* trigonal In$_3$Ga$_3$P$_4$As$_2$ (No. 156): DFT-PBEsol lowest optical phonon frequency at Γ (imaginary shown as negative) 32.52 cm^-1, lattice thermal conductivity (κ$_{xx}$ + κ$_{yy}$ + κ$_{zz}$)/3 at 300 K 15.87 W m⁻¹ K⁻¹, in-plane (⊥ c) lattice thermal conductivity at 300 K 18.81 W m⁻¹ K⁻¹, average κ$_L$ at 300 K (isotopically pure) 16.04 W m⁻¹ K⁻¹
* rhombohedral Ca$_2$BiBr (No. 166), uniaxially strained by +2% along [0001]: SOGGA11 lowest optical phonon frequency at Γ (imaginary shown as negative) -36.46 cm^-1
* rhombohedral In$_7$PAs$_6$ (No. 160): DFT (r2SCAN) lowest optical phonon frequency at Γ (imaginary shown as negative) 25.96 cm^-1, lattice thermal conductivity (κ$_{xx}$ + κ$_{yy}$ + κ$_{zz}$)/3 at 300 K 21.99 W m⁻¹ K⁻¹, in-plane (⊥ c) lattice thermal conductivity at 300 K 22.35 W m⁻¹ K⁻¹, average κ$_L$ at 300 K (isotopically pure) 22.02 W m⁻¹ K⁻¹
* orthorhombic Ba$_4$SeTe$_3$ (No. 65): DFT (r2SCAN) lowest optical phonon frequency at Γ (imaginary shown as negative) 44.74 cm^-1, lattice thermal conductivity (κ$_{xx}$ + κ$_{yy}$ + κ$_{zz}$)/3 at 300 K 4.096 W m⁻¹ K⁻¹, average κ$_L$ at 300 K (isotopically pure) 4.157 W m⁻¹ K⁻¹